DFT results

formula  symmetry  system  functional  density of states within about 0.4 eV of the Fermi energy [states/eV per atom]
RhAg8  I4/mmm  neutral Ag vacancy (next to 11 Ag and 1 Rh), 27-atom cell  DFT-HSE06  0.337